First-principles data

At the r2SCAN+rVV10 level, orthorhombic barium palladium antimonide BaPdSb2 [#63] shows a colour CIELAB (L*) of 72, a colour CIELAB (a*) of 5, a colour CIELAB (b*) of 6 and a colour CIELAB (C*) of 8.
At the r2SCAN level, hexagonal Zr2BS [#194] shows a volume of 16.5 Å³/atom.
According to r2SCAN+U, orthorhombic zinc cobalt oxide Zn3CoO4 [#31] has an electron density of states mass of 0.25 m_e, an effective density of conduction states at 300 K of 3.1e+18 per cm³, a distance to the next conduction band of its spin of 2.58 eV, a hole mass of 7.6 m_e, a hole density of states mass of 7.3 m_e and an effective density of valence states at 300 K of 4.9e+20 per cm³.
At the r2SCAN level, orthorhombic magnesium gallium germanide Mg6Ga5Ge [#65] shows a volume of 18.5 Å³/atom.